Calculated properties

Formula; System; Functional; Bader charge of the reacting Ru atom at the transition state [e]; Bader charge of the reacting O atom at the transition state [e]; Bader charge of the reacting Hf atom at the transition state [e]; Bader charge of the reacting C atom at the transition state [e]
clean Ru(0001) surface; "reaction [C4H7O]* + HfCp2Me2 → Me* + [C4H7O]Hf(C5H5)2Me* (HfCp2Me2 = bis(cyclopentadienyl)dimethylhafnium) at a full inhibitor layer of butanal (bound by butanal → C4H7O* + ½ H2; 3.8 per nm²), 1.57 nm² supercell"; r2SCAN+rVV10; 0.02; -1.19; 2.20; -0.30